Compound	System	Method	Remark	Result
amorphous In-Ga oxide (In:Ga = 1:2)	O atom (neighbours Ga at 1.87 Å (which has 4 O), Ga at 1.88 Å (4 O), Ga at 1.91 Å (4 O)), defect-free, quenched sample 5	DFT-r2SCAN	not checked against measurements; a learned potential made the glass	initial-state oxygen 1s core-electron binding energy minus its mean value in the film without defects 0.37 eV
amorphous multicomponent oxide with In, Ga and Zn cations in a mole ratio of 2:3:1	O atom (bonded to 1 Ga and 2 Zn; 3.54 Å from the defect) at an O vacancy holding one H (charge +1; as H on metal; the missing O was bonded to 2 In and 1 Ga; nearest metals Ga at 1.9 Å, In at 1.9 Å, In at 2.5 Å, Ga at 2.9 Å and Zn at 3.0 Å)	DFT-r2SCAN	not checked against measurements; a learned potential made the glass; without the cell's charged background, about 0.2 eV higher per unit of positive charge; with the core hole its sign may differ	initial-state oxygen 1s core-electron binding energy minus its mean value in the film without defects -0.67 eV; O 1s BE shift (initial state only, same atom, defective minus pristine) -0.03 eV
a-InGaO (In:Ga = 1:5)	O atom (bonded to 4 Ga; 2.84 Å from the defect) at an O vacancy holding one H (charge -1; as H on metal; the missing O was bonded to 1 In and 2 Ga; nearest metals Ga at 1.4 Å, Ga at 1.6 Å, In at 2.4 Å, Ga at 2.9 Å and Ga at 3.4 Å)	DFT-r2SCAN	not checked against measurements; a learned potential made the glass; metals trap two of the electrons, and in HSE06 such forms are almost never as stable as charge +1; without the cell's charged background, about 0.2 eV higher per unit of positive charge; with the core hole its sign may differ	initial-state oxygen 1s core-electron binding energy minus its mean value in the film without defects -0.15 eV; O 1s BE shift (initial state only, same atom, defective minus pristine) -0.18 eV
amorphous multicomponent oxide with In, Ga and Zn cations in a mole ratio of 3:1:1	O atom (bonded to 3 In and 1 Zn; 3.09 Å from the defect) at an O vacancy with one H 2.9 Å away (charge -1; as H on metal; the missing O was bonded to 2 In, 1 Ga and 1 Zn; the metals nearest to the vacant site are Ga at 1.4 Å, In at 2.0 Å, In at 2.2 Å, Zn at 2.4 Å and Ga at 3.2 Å)	DFT-r2SCAN	not checked against measurements; a learned potential made the glass; the structure isn't a minimum in HSE06; it may ionize in a larger cell; metals trap two of the electrons, and in HSE06 such forms are almost never as stable as charge +1; without the cell's charged background, about 0.2 eV higher per unit of positive charge; with the core hole its sign may differ	initial-state oxygen 1s core-electron binding energy minus its mean value in the film without defects -0.05 eV; O 1s BE shift (initial state only, same atom, defective minus pristine) -0.13 eV
amorphous multicomponent oxide with In, Ga and Zn cations in a mole ratio of 1:3:6	O atom (neighbours Ga at 1.82 Å (which has 4 O), Ga at 1.95 Å (5 O), In at 2.12 Å (6 O)), non-defective cell, melt-quench realization 6	DFT-r2SCAN	not checked against measurements; a learned potential made the glass	initial-state oxygen 1s core-electron binding energy minus its mean value in the film without defects -0.34 eV
amorphous In-Ga-Zn oxide (In:Ga:Zn = 5:1:3)	O atom (neighbours Zn at 1.98 Å (which has 5 O), In at 2.13 Å (6 O), In at 2.20 Å (4 O), In at 2.23 Å (6 O); 3.9 Å from the defect) at an O vacancy holding one H (charge -1; as H on metal; the missing O was bonded to 4 In; nearest metals In at 1.8 Å, In at 1.9 Å, In at 2.1 Å, In at 2.8 Å and Ga at 3.7 Å)	DFT-r2SCAN	not checked against measurements; a learned potential made the glass; it may ionize in a larger cell; metals trap two of the electrons, and in HSE06 such forms are almost never as stable as charge +1; without the cell's charged background, about 0.2 eV higher per unit of positive charge; with the core hole its sign may differ	initial-state oxygen 1s core-electron binding energy minus its mean value in the film without defects -0.30 eV; O 1s BE shift (initial state only, same atom, defective minus pristine) 0.76 eV
a-InZnO (In:Zn = 1:2)	O atom (bonded to 1 In and 3 Zn; 3.79 Å from the defect) at interstitial H (charge -1; as a hydroxyl; nearest metals Zn at 2.3 Å, Zn at 2.5 Å, In at 2.6 Å, In at 2.6 Å and In at 2.8 Å)	DFT-r2SCAN	not checked against measurements; a learned potential made the glass; it may ionize in a larger cell; metals trap two of the electrons, and in HSE06 such forms are almost never as stable as charge +1; includes a lasting rearrangement of the glass; without the cell's charged background, about 0.2 eV higher per unit of positive charge; with the core hole its sign may differ	initial-state oxygen 1s core-electron binding energy minus its mean value in the film without defects 0.04 eV; O 1s BE shift (initial state only, same atom, defective minus pristine) 0.05 eV
amorphous Ga-Zn oxide (Ga:Zn = 2:1)	O atom (bonded to 2 Ga and 1 Zn; 3.53 Å from the defect) at an O vacancy holding one H (charge +1; as H on metal; the missing O was bonded to 2 Ga and 1 Zn; nearest metals Ga at 2.1 Å, Zn at 2.4 Å, Ga at 2.5 Å, Ga at 2.6 Å and Zn at 3.2 Å)	DFT-r2SCAN	not checked against measurements; a learned potential made the glass; without the cell's charged background, about 0.2 eV higher per unit of positive charge; with the core hole its sign may differ	initial-state oxygen 1s core-electron binding energy minus its mean value in the film without defects 0.68 eV; O 1s BE shift (initial state only, same atom, defective minus pristine) 0.25 eV
amorphous multicomponent oxide with In, Ga and Zn cations in a mole ratio of 3:2:1	O atom (bonded to 3 In; 2.59 Å from the defect) at interstitial H (charge -1; as H on metal; nearest metals In at 1.9 Å, In at 1.9 Å, Zn at 2.3 Å, In at 2.7 Å and Ga at 3.3 Å)	DFT-r2SCAN	not checked against measurements; a learned potential made the glass; usually not the lowest form at this charge; without the cell's charged background, about 0.2 eV higher per unit of positive charge; with the core hole its sign may differ	initial-state oxygen 1s core-electron binding energy minus its mean value in the film without defects -0.40 eV; O 1s BE shift (initial state only, same atom, defective minus pristine) -0.07 eV
amorphous Ga-Zn oxide (Ga:Zn = 5:1)	O atom (bonded to 2 Ga and 2 Zn; 3.90 Å from the defect) at an O vacancy (charge 0; the missing O was bonded to 3 Ga; nearest metals Ga at 1.3 Å, Ga at 1.4 Å, Ga at 3.0 Å, Ga at 3.2 Å and Ga at 3.5 Å)	DFT-r2SCAN	not checked against measurements; a learned potential made the glass; includes a lasting rearrangement of the glass; with the core hole its sign may differ	initial-state oxygen 1s core-electron binding energy minus its mean value in the film without defects -0.52 eV; O 1s BE shift (initial state only, same atom, defective minus pristine) -0.06 eV
amorphous In-Zn oxide (In:Zn = 5:1)	O atom (bonded to 3 In; to 4 In without the defect; 2.70 Å from the defect) at an O vacancy holding two H (charge +2; as one H on metal and a hydroxyl; the missing O was bonded to 2 In and 1 Zn; nearest metals Zn at 1.9 Å, In at 2.3 Å, In at 2.5 Å, Zn at 2.7 Å and In at 3.4 Å)	DFT-r2SCAN	not checked against measurements; a learned potential made the glass; without the cell's charged background, about 0.2 eV higher per unit of positive charge; with the core hole its sign may differ	initial-state oxygen 1s core-electron binding energy minus its mean value in the film without defects -0.16 eV; O 1s BE shift (initial state only, same atom, defective minus pristine) -0.13 eV
a-InGaO (In:Ga = 2:1)	O atom (bonded to 3 In; 3.59 Å from the defect) at interstitial H (charge -1; as a hydroxyl; nearest metals In at 2.4 Å, In at 2.5 Å, In at 2.5 Å, In at 2.6 Å and Ga at 3.0 Å)	DFT-r2SCAN	not checked against measurements; a learned potential made the glass; metals trap two of the electrons, and in HSE06 such forms are almost never as stable as charge +1; includes a lasting rearrangement of the glass; without the cell's charged background, about 0.2 eV higher per unit of positive charge; with the core hole its sign may differ	initial-state oxygen 1s core-electron binding energy minus its mean value in the film without defects -0.36 eV; O 1s BE shift (initial state only, same atom, defective minus pristine) 0.23 eV